Calculated properties

Task: estimate the DFT-r2SCAN result for an O atom (neighbours Zn at 1.86 Å (which has 3 O), Ga at 1.88 Å (3 O), Zn at 1.93 Å (4 O); 2.49 Å from the defect) at an O vacancy (charge +1; the missing O was bonded to 1 Ga and 2 Zn; nearest metals Ga at 1.6 Å, Zn at 2.0 Å, Zn at 2.4 Å, Ga at 2.7 Å and Ga at 2.7 Å) in amorphous InGaZnO4 (cooled at 270 K/ps) (remark: not checked against measurements; a learned potential made the glass; this form is never the stable one in HSE06).
Answer: ¹⁷O isotropic hfcc -78.0 MHz, smallest-magnitude principal value of the ¹⁷O hyperfine tensor -66.0 MHz, oxygen-17 principal hyperfine parameter A of intermediate magnitude -66.0 MHz and principal ¹⁷O hyperfine coupling constant of largest magnitude -103 MHz